Computed values

Nd-substituted polar orthorhombic HfO$_{2}$ with Nd on 12.5% of cation sites and 3.12% of the O sites vacant to compensate it (zero stress, one Hf$_{28}$Nd$_{4}$O$_{62}$ SQS supercell, coherent switching path through the t-phase) was studied in HSE06 on r2SCAN+rVV10 geometries (remark: not checked against measurements; the polar phase is strongly distorted; the tetragonal structure is distorted; the reversed state isn't stable), where its barrier to reach the tetragonal phase equals 19.7 meV per formula unit.

Within a collision-limit estimate on r2SCAN-D4//PBE0-D3(BJ), the gas-phase reaction ZnH(OH) → Zn(OH) + H (remark: not checked against measurements) is found to have an upper bound on log10(k∞/s⁻¹) at 200 °C of -20.3, an upper bound on log10(k∞/s⁻¹) at 300 °C of -13.9 and an upper bound on log10(k∞/s⁻¹) at 400 °C of -9.3.

Within ωB97M-V//ωB97X-D3(BJ), the gas-phase dissociation c-C4H3F5⁺ → C4H3F4 (SMILES F[C]1CC(F)C1(F)F) + F⁺ (parent molecule: 1,1,2,2,3-pentafluorocyclobutane) (remark: not checked against measurements) is found to have a dissociation energy D_0 of 12.08 eV.

the gas-phase reaction AlF$_{3}$ + CH$_{3}$OH → Al(CH$_{3}$O)F$_{2}$ + HF was studied in collision-limit rate theory on PBE0-D3(BJ)//ωB97X-D3(BJ) (remark: the same calculation in ωB97M-V missed its lab check on rates; no saddle was found, and the real rate may be far lower; the pair may be trapped as a complex), where its log10 of an upper bound on the high-pressure-limit rate coefficient in cm³ molecule⁻¹ s⁻¹ at 100 °C equals -14.7, its log10 of an upper bound on the high-pressure-limit rate coefficient in cm³ molecule⁻¹ s⁻¹ at 200 °C equals -13.5, its log10 of an upper bound on the high-pressure-limit rate coefficient in cm³ molecule⁻¹ s⁻¹ at 300 °C equals -12.7 and its log10 of an upper bound on the high-pressure-limit rate coefficient in cm³ molecule⁻¹ s⁻¹ at 400 °C equals -12.2.